Ca₂P₂Se₆ [R-3, #148] / hybrid DFT (HSE06) / net moment: 0.00 μB per atom
BaPb₂Hf₂S₇ [Cmc2₁, #36] / DFT (r2SCAN) / volume: 25.5 Å³ per atom
Nd₅AgCdBi [Fmmm, #69] / DFT (PBEsol) / volume: 29.2 Å³ per atom
ZnIn₂GeN₄(102) surface [I-42m, #121] / DFT (r2SCAN) / ionization potential: 5.25 eV
W₂Au [Cmme, #67] / DFT (r2SCAN) / density: 19.09 g/cm³ / energy above competing phases: 180 meV/atom / cohesive energy: 6.27 eV/atom / states at Fermi level: 0.46 per eV per atom
bixbyite Al2O3 [Ia-3] / hybrid DFT (HSE06) / net moment: 0.00 μB per atom
NaNdCoSi [P4/nmm, #129] / r2SCAN+rVV10 (remark: 4f moments left out) / net moment: 0.00 μB per atom
Y₂Hf₂NbN₆ [C2/m, #12] / DFT (r2SCAN) / net moment: 0.00 μB per atom
In₂(CN₂)₃ [R-3c, #167] / DFT (r2SCAN) / mean electron mass: 0.79 electron masses
Gd₄LuSc₃O₁₂ [P-1, #2] / DFT (r2SCAN) / energy of formation: -3.75 eV per atom
Zr₄Nb₂C₅As [P6₃/mmc, #194] / DFT (r2SCAN) / shear modulus: 155 GPa / Young's modulus: 379 GPa
LiCa₄B₃N₆ [Im-3m, #229] / r2SCAN+rVV10 (remark: with most of the surface rearranged) / mean surface energy of the equilibrium shape: 1.28 J/m² / share of the equilibrium shape on its main form of face: 99 % / flatness of the equilibrium shape: 1 / elongation of the equilibrium shape: 1 / sphericity of the equilibrium shape: 0.95 / formation energy of a 5 nm particle: -1.258 eV per atom
K₃Cu₂Au₁₁ [P2₁/m, #11] / DFT (r2SCAN) / shear modulus: 23 GPa / Young's modulus: 63 GPa
K₂BaB₃CN₂ [C2, #5] / r2SCAN+rVV10 (remark: the magnetic order is undecided) / largest atomic moment: 0.07 μB / magnetisation: 0.04 T / size of the spin polarisation at Fermi level: 24 %
MgCdSn2As4 [I-4] / DD-r2SCANH with spin-orbit coupling / excess of the least direct gap over the band gap by DD-r2SCANH: 0.00 eV
Mg₅InSb₄ [Cm, #8] / DFT (r2SCAN) / energy of formation: -0.40 eV per atom